First-principles data

crystal & symmetry & case & method & remark & electron affinity χ [eV] \\
\hline
ordered Hg₀.₄Zn₀.₆Se₀.₈Te₀.₂ & Imm2 & (010) surface, 4.2 Å film & DFT (PBEsol) & - & 3.86 \\
InGaNAs & Pmc2₁ & (110) surface, 6.6 Å film & DFT-LDA & - & 4.42 \\
ordered InSe₀.₇₅S₀.₂₅ & P2/m & two-dimensional crystal, 1 layer & r2SCAN+D3(BJ) & doubtful & 4.27 \\
ordered Sn₀.₅Ge₀.₅S₀.₇₅Se₁.₂₅ & Pm & two-dimensional crystal, 1 layer & HSEsol & doubtful & 5.54 \\